Computed values

Compound  Symmetry  Theory  Mixing energy relative to TaB and NbB in the Fm-3m structure [meV atom⁻¹]
ordered Ta0.75Nb0.25B  Pm-3m, cubic  RPA@r²SCAN  -6.441